## vacancy of W in free-standing monolayer WSe2 (2H) under 2% biaxial compression
r²SCAN+rVV10 + SOC results
remark: such values missed their lab check
transition level above valence band (+1/0): -0.22 eV
transition level below conduction band (+1/0): 1.64 eV
transition level relative to the vacuum level (+1/0): -5.25 eV
transition level above valence band (0/-1): 0.79 eV
transition level below conduction band (0/-1): 0.63 eV
transition level relative to the vacuum level (0/-1): -4.23 eV

## the reaction Ni(tmeda)Cl2* + H* → Ni(tmeda)Cl* + HCl* on Si-terminated NiSi2(111), tmeda: tetramethylethylenediamine
RPBE//rev-vdW-DF2 results
remark: this method puts whole depositions too far uphill
reaction energy (each species adsorbed separately): -0.17 eV

## gaseous BCl2(OH), name: dichloro(hydroxy)borane
binary-encounter-Bethe (BEB) theory on Hartree-Fock orbitals with an ωB97M-V threshold results
remark: not checked against measurements
total electron-impact ionization cross section at 12 eV: 0.0263 Å²
total electron-impact ionization cross section at 15 eV: 0.725 Å²
total electron-impact ionization cross section at 20 eV: 2.67 Å²
total electron-impact ionization cross section at 30 eV: 5.66 Å²
total electron-impact ionization cross section at 50 eV: 8.30 Å²
total electron-impact ionization cross section at 70 eV: 8.96 Å²

## gaseous P(OEt), name: ethoxophosphorus
ωB97M-V//ωB97X-D3(BJ) results
P 3p share of the extra electron's orbital in the relaxed anion: 92 %
root-mean-square radius of the extra electron's orbital in the relaxed anion: 1.8 Å

## O3 adsorbate on Cu(111)
rev-vdW-DF2 results
remark: some starts fell apart, so it may be short-lived
zero-point energy change on adsorption: 0.01 eV
net Bader charge on the adsorbate: -1.07 e
work function change on adsorption (one adsorbate per 0.9 nm²): 0.48 eV
highest harmonic wavenumber of the adsorbate: 752 cm-1

## gaseous SiMe3(NEt2)⁺, doublet, cation of: (diethylamino)trimethylsilane
ωB97X-D3(BJ) results
shortest Si-C distance (center to ligand): 1.849 Å
longest Si-C distance (center to ligand): 1.854 Å
Si-N distance: 1.859 Å
smallest C-Si-C angle: 113 degrees
largest C-Si-C angle: 114 degrees
smallest C-Si-N angle: 103 degrees

## Mo((CH3)3CN)2(N(CH3)2)(NH2) adsorbed on Mo/N-terminated β-Mo2N(001)
r²SCAN+rVV10//rev-vdW-DF2 results
remark: the same calculation in rev-vdW-DF2 missed its lab check
formation energy (against Mo(s), CH4(g), NH3(g) and H2(g)): 3.02 eV

## Ti(N(CH3)2)4 adsorbed on Si-terminated C54-TiSi2(111) precovered with 8.8 Si per nm², A = 1.82 nm²
rev-vdW-DF2 results
remark: the search may have missed a lower arrangement of the layer
shortest bond from adsorbate Ti to surface Si: 2.82 Å
shortest bond from adsorbate N to surface Si: 1.89 Å
longest Ti-N bond length within the adsorbate: 2.21 Å
longest C-N bond length within the adsorbate: 1.49 Å

## bixbyite In2O3 in Ia-3, Co on In's site, charge 0, spin 2, on the In site with 6 O at a mean 2.18 Å, about S6 symmetry, nucleus: Co with 6 O at 2.06 to 2.08 Å, part of the defect and with the most spin
DD-PBE0 on HSE06 geometries results
net spin on the atom (in its Voronoi cell): 3.220 electrons

## calcium fluoride in Fm-3m, cubic, W interstitial
DFT (r2SCAN) results
Bader charge of the W atom (defect charge +4): 2.61 e
Bader charge of the W atom (defect charge +3): 2.09 e
Bader charge of the W atom (defect charge +2): 1.57 e
Bader charge of the W atom (defect charge +1): 1.06 e
Bader charge of the W atom (defect charge 0): 0.47 e

## niobium phosphide in I4_1md, tetragonal, slip on (001) with slip vector [1-10], slip between atomic layers separated by 1.91 Å
LDA on r²SCAN geometries results
remark: not checked against measurements
unstable stacking fault energy (relaxed only along the normal): 1703 mJ/m²

## Mn substituting for Ni at the (110) twin boundary in MnP-type NiSi, 2.94 solute atoms per nm²
PBEsol + Landauer transport results
remark: the same calculation in r2SCAN missed its lab check on pure metals' clean boundaries; the functionals differ widely on the added resistance; what a magnetic solute adds depends strongly on the functional; the functionals differ on the solute's moment; may not be converged
specific resistance of one spin channel alone (spin up): 3.15 fΩ m²
specific resistance of one spin channel alone (spin down): 3.25 fΩ m²